At the r²SCAN level, Ba3PtN in Cmcm shows a ρ of 6.94 g/cm^3, a ΔE vs. competing phases of 96 meV atom⁻¹, a crystal binding energy relative to isolated atoms of 3.93 eV atom⁻¹ and a D(E_F) of 0.33 per eV per atom.

At the r2SCAN+rVV10 level, KScSeS in R-3m shows a ρ of 3.35 g/cm^3, a ΔE vs. competing phases of 6 meV atom⁻¹ and a crystal binding energy relative to isolated atoms of 4.70 eV atom⁻¹.

At the GGA-PBEsol level, Pd2B in P-3m1 shows a ρ of 9.92 g/cm^3 and a D(E_F) of 0.32 per eV per atom. When Pd2B (anti-CaCl2 type, Pnnm) is measured, the density is 9.93 g/cm³ (calculated from lattice constants, X-ray).

According to GGA-PBE, BaYInTe3 in Imm2 has a ρ of 5.35 g/cm^3, a ΔE vs. competing phases of 59 meV atom⁻¹ and a crystal binding energy relative to isolated atoms of 3.83 eV atom⁻¹.

According to r²SCAN, elpasolite K2LiAlF6 has a ρ of 3.15 g/cm^3 and a crystal binding energy relative to isolated atoms of 4.71 eV atom⁻¹. Experiment gives K2LiAlF6 (high-temperature form, P3m1) a density of 2.998 g/cm³ (single crystal, X-ray density, X-ray diffraction).

At the r²SCAN level, SrAl2Si2 in P-3m1 shows a ρ of 2.90 g/cm^3, a ΔE vs. competing phases of -62 meV atom⁻¹, a crystal binding energy relative to isolated atoms of 4.02 eV atom⁻¹ and a D(E_F) of 0.08 per eV per atom.

According to r²SCAN, K2Lu3O(PO4)3 in P63/m has a ρ of 5.71 g/cm^3, a ΔE vs. competing phases of 33 meV atom⁻¹ and a crystal binding energy relative to isolated atoms of 6.02 eV atom⁻¹.

At the GGA-PBE level, Pd3TlInSe2 in R-3m shows a ρ of 8.94 g/cm^3, a ΔE vs. competing phases of 55 meV atom⁻¹, a crystal binding energy relative to isolated atoms of 3.35 eV atom⁻¹ and a D(E_F) of 0.45 per eV per atom.